With LAK on r²SCAN geometries, we obtain for an O atom (neighbours Zn at 1.96 Å (which has 4 O), Zn at 2.01 Å (4 O), Zn at 2.09 Å (4 O), In at 2.15 Å (3 O); 3.47 Å from the defect) at an O vacancy holding one H (charge 0; as H on metal; the missing O was bonded to 1 In, 1 Ga and 1 Zn; nearest metals In at 1.8 Å, Zn at 2.0 Å, Ga at 2.3 Å, In at 3.7 Å and Zn at 4.1 Å) in amorphous InGaZnO4 of low density (4.75 g/cm³) (remark: a learned potential made the glass; this form is never the stable one in HSE06) a net s spin on the atom (in its PAW sphere) of 0.010 electrons and a net p spin on the atom (in its PAW sphere) of 0.092 electrons.